First-principles data

Crystal, Symmetry, Case, Theory, Result
Ti2Mo2CN, I-4m2, "(100) surface, 6.3 Å film", GGA-PBEsol, mean distance to the nearest neighbour 2.003 Å; distance between the film's outermost nuclei 4.584 Å; shortest distance between two atoms 1.963 Å
α-PtO2, "P-3m1, no. 164", "nanosheet, 3L", r2SCAN+D3(BJ), mean distance to the nearest neighbour 2.034 Å; height between the outermost atoms 10.11 Å; mean spacing of the layers 4.116 Å